Computed values

According to RPBE, Cl migration in bulk Ru (remark: the same calculation in r2SCAN missed its lab check) has a migration energy of the Cl–vacancy pair on Ru sites of 2.73 eV and a migration barrier of the Cl interstitial or interstitialcy of 0.82 eV.